DFT (PBEsol) predicts that the rubidium mercury phosphide RbHgP (P4/nmm, No. 129) (remark: without LO-TO splitting) has a highest zone-center phonon frequency of 229 cm-1.

DFT-LDA gives the strontium arsenide SrAs2 (P21/m, No. 11) a density of states within about 0.2 eV of the Fermi level of 0.147 states/eV per atom.

DFT (PBEsol) gives Ta2AuZn (Cmm2) a lowest optical phonon at the zone centre (negative if imaginary) of 49.02 cm⁻¹, an electron-phonon coupling constant λ of 0.570 and an electrons' mean free path at 300 K of 5.893 nm.

DFT-LDA gives Re3Ag (Cmmm) a density of states within about 0.2 eV of the Fermi level of 0.741 states/eV per atom and a mean Fermi velocity of 5.621 10⁵ m/s.

DFT (PBEsol) predicts that the vanadium cobalt germanide VCoGe (P63/mmc, No. 194) ((0001) in-plane biaxial strain of -1.6%) has an energy relative to the unstrained cell of 8.907 meV/atom and a mean in-plane stress, positive in tension of -7.309 GPa.

HSE06 hybrid DFT gives zinc blende BeTe (-0.75% [110] uniaxial strain) a calculated smallest direct gap of 4.393 eV, an energy relative to the unstrained cell of 0.470 meV/atom and a uniaxial stress, positive in tension of -0.845 GPa. As measured, unstrained BeTe (F-43m) has a smallest direct gap of 4.1 eV (298 K).

r2SCAN meta-GGA predicts that the cesium silver tin chloride CsAgSnCl6 (P312, No. 149) ([11-20], [1-100] shear strain component = +2.25%) has a lowest optical phonon at the zone centre (negative if imaginary) of 20.12 cm⁻¹, a mean electronic relative permittivity of 2.610 and a long-wavelength refractive index (mean over directions) of 1.616.

LC-ωPBE predicts that the vanadium lead iodide VPb2I6 (C2/m, No. 12) has a net magnetic moment of 0.33 μB/atom.